1. ordered Ge0.6Si0.4 (space group Cm), substitutional Sn on the Ge site (site 6 of 6), 1 out of 18: PET-MAD-S 1.6 (machine-learned potential) energy of substitution 0.5 eV
2. Ge2SiN4 (space group P21/m): GGA-PBE calculated bandgap 2.7 eV